C6H6S6 [P2_1/c], uniaxial strain ∥ [010]: +1.6%
functional: LDA
calculated smallest direct gap: 2.287 eV

C18H18Cl2N2O2 [P-1]
functional: HSE06+D3(BJ)
calculated smallest direct gap: 3.896 eV

zinc zirconium oxide Zn2Zr3O8 [C2/m]
functional: r²SCAN
calculated smallest direct gap: 4.010 eV

C4Cl3CoO4Ge [R3]
functional: TASK
calculated smallest direct gap: 3.656 eV

AgNCO [R3m]
functional: HSE06
calculated smallest direct gap: 3.395 eV
hole mass (harmonic mean over directions): 1.263 m_e

C7H5F2NO [P21], at 4 GPa
functional: DD-r2SCANH
calculated smallest direct gap: 6.143 eV

ordered Ir2Te1.25S1.75 [P1], (001) biaxial strain, ε = +2.4%
functional: r²SCAN
remark: doubtful: the gap is so narrow that the bands may be crossed or inverted
calculated smallest direct gap: 0.074 eV

lanthanum yttrium scandium selenide La2Y3ScSe9 [P3m1]
functional: MS1
calculated smallest direct gap: 1.583 eV